BaSrSbO4 in P1; r²SCAN+rVV10 with independent particles and HSE06's gap; electronic permittivity by independent particles 4.32; spread of the onset of absorption between polarisations 0.41 eV; limiting solar efficiency of a film 500 nm thick 2.8 %; absorption coefficient at 589 nm 0.00 per μm
GeIBr in Pnma; r2SCAN; density 4.48 g/cm³; energy above competing phases 34 meV/atom; cohesive energy 2.57 eV/atom
TlAsF6 in R-3; r2SCAN; net moment 0.00 μB/atom
Y2MgSn in Fm-3m; PBEsol; net moment 0.00 μB/atom